PET-OMat-S (machine-learned potential) run on TaO2 in I41/a, no. 88 finished: highest zone-centre vibration of the computed cell = 719.1 cm⁻¹
SevenNet-0 (machine-learned potential) run on IrBaRb2O4 in P-4m2, no. 115 finished: highest zone-centre vibration of the computed cell = 701.1 cm⁻¹
BLYP run on IrLaH6 in R-3m, no. 166 finished: highest zone-centre vibration of the computed cell = 2069 cm⁻¹
PET-OMat-S (machine-learned potential) run on Al3RuNi in Cmcm, no. 63 finished: highest zone-centre vibration of the computed cell = 381.4 cm⁻¹, energy relative to the Cmmm order = 14.22 meV/atom
SevenNet-0 (machine-learned potential) run on MoRbTeO6 in P-31m, no. 162 finished: highest zone-centre vibration of the computed cell = 598.2 cm⁻¹, energy relative to the P312 order = 51.94 meV/atom
PET-OMAD-S (machine-learned potential) run on PbBa2Br3I3 in P-62c, no. 190 finished: highest zone-centre vibration of the computed cell = 125.5 cm⁻¹, energy relative to the P-62m order = -2.030 meV/atom
MACE-MPA-0 (machine-learned potential) run on Al5IrCoTa in P2, no. 3, P2 order finished: highest zone-centre vibration of the computed cell = 368.0 cm⁻¹, energy relative to the Pmm2 order = 37.33 meV/atom
SevenNet-0 (machine-learned potential) run on Ag2ZnCl4 in Ama2 finished: highest zone-centre vibration of the computed cell = 259.7 cm⁻¹, energy relative to the I-4 order = 19.58 meV/atom
CHGNet 0.3.0 (machine-learned potential) run on CoCuF4 in Immm, no. 71 finished: highest zone-centre vibration of the computed cell = 323.1 cm⁻¹
PET-OMat-S (machine-learned potential) run on CoTi3S6 in R3, no. 146, R3 order with 55% unlike pairs finished: highest zone-centre vibration of the computed cell = 366.4 cm⁻¹, energy relative to the R-3 order = 73.72 meV/atom
SevenNet-l3i5 (machine-learned potential) run on NpSn3 in Pm-3m finished: highest zone-centre vibration of the computed cell = 135.4 cm⁻¹
SevenNet-l3i5 (machine-learned potential) run on FeCN2 in Cmcm (remark: doubtful) finished: highest zone-centre vibration of the computed cell = 2244 cm⁻¹
SevenNet-0 (machine-learned potential) run on Tl2CdPbS4 in P42/mcm finished: highest zone-centre vibration of the computed cell = 282.8 cm⁻¹, energy relative to the I-42m order = 28.38 meV/atom
PET-OMat-S+D3(BJ) (machine-learned potential) run on LiBGeS4 in C2 finished: highest zone-centre vibration of the computed cell = 752.8 cm⁻¹, energy relative to the I-4 order with 100% unlike pairs = 143.4 meV/atom
SevenNet-0 (machine-learned potential) run on TiSc2N3 in Cmcm, no. 63 finished: highest zone-centre vibration of the computed cell = 499.6 cm⁻¹, energy relative to the I4/mmm order = -0.795 meV/atom
MACE-MPA-0 (machine-learned potential) run on TiIr in Pmma finished: highest zone-centre vibration of the computed cell = 264.7 cm⁻¹
SevenNet-l3i5 (machine-learned potential) run on Ba3CaS4 in Pmma finished: highest zone-centre vibration of the computed cell = 235.7 cm⁻¹, energy relative to the P4/mmm order = -4.227 meV/atom
PET-OMat-S (machine-learned potential) run on AuCu3-type Sn3La finished: highest zone-centre vibration of the computed cell = 133.7 cm⁻¹
PET-OMat-S (machine-learned potential) run on Mg2ScWO6 in R3, R3 order with 12% unlike pairs finished: highest zone-centre vibration of the computed cell = 802.4 cm⁻¹, energy relative to the R3 order with 100% unlike pairs = 175.0 meV/atom
PBEsol run on CmS2 in P21/m, no. 11, -1.6% uniaxial strain along [001] finished: highest zone-centre vibration of the computed cell = 306.8 cm⁻¹, largest spin moment on one atom = 6.528 μB, energy relative to the unstrained cell = 2.162 meV/atom, uniaxial stress, positive in tension = -2.260 GPa
SevenNet-l3i5 (machine-learned potential) run on BaVO2H in P4/mmm finished: highest zone-centre vibration of the computed cell = 636.1 cm⁻¹
MACE-MPA-0 (machine-learned potential) run on HgCu2GeS4 in Ama2, no. 40 finished: highest zone-centre vibration of the computed cell = 321.8 cm⁻¹, energy relative to the I-42m order = 89.57 meV/atom
MACE-MPA-0 (machine-learned potential) run on AgGa6Sn in Cmmm, Cmmm order finished: highest zone-centre vibration of the computed cell = 141.6 cm⁻¹
SevenNet-0+D3(BJ) (machine-learned potential) run on In2CuNaSe4 in Ama2, no. 40 finished: highest zone-centre vibration of the computed cell = 250.1 cm⁻¹, energy relative to the I-42m order = 45.88 meV/atom
SevenNet-0 (machine-learned potential) run on SnAlAuSe4 in C2, no. 5, C2 order finished: highest zone-centre vibration of the computed cell = 319.3 cm⁻¹, energy relative to the I-4 order = -5.468 meV/atom
r²SCAN run on Sn3U in P4/mmm, no. 123 (remark: doubtful) finished: highest zone-centre vibration of the computed cell = 139.1 cm⁻¹
PET-MAD-S 1.6 (machine-learned potential) run on Cu2SiS3 in Cm, no. 8 finished: highest zone-centre vibration of the computed cell = 561.9 cm⁻¹, energy relative to the Cc order = 134.6 meV/atom
MACE-MPA-0 (machine-learned potential) run on Ti3MoCo2Si2Ge in Ima2 finished: highest zone-centre vibration of the computed cell = 435.6 cm⁻¹, energy relative to the Pm order = 0.458 meV/atom
MACE-MPA-0 (machine-learned potential) run on rutile VO2 finished: highest zone-centre vibration of the computed cell = 704.8 cm⁻¹
PET-MAD-S 1.6 (machine-learned potential) run on MoCaO3 in I4/mcm, no. 140 finished: highest zone-centre vibration of the computed cell = 672.8 cm⁻¹
GFN1-xTB (tight binding) run on B2PN in Pm, no. 6 finished: highest zone-centre vibration of the computed cell = 1192 cm⁻¹, energy relative to the Amm2 order = 7.621 meV/atom
PBEsol run on In2Lu in P6/mmm, no. 191 finished: highest zone-centre vibration of the computed cell = 170.1 cm⁻¹